First-principles data

Compound  Space group  System  Functional  Remark  Result
TiSiO$_{4}$  F$\bar{4}$3m, cubic  -  r2SCAN  doubtful: the cell's symmetry or starting geometry may have kept it from a lower structure  mean high-frequency relative permittivity 2.460
TiSnS4  -  sheet  PBEsol  -  calculated bandgap energy 0.0 eV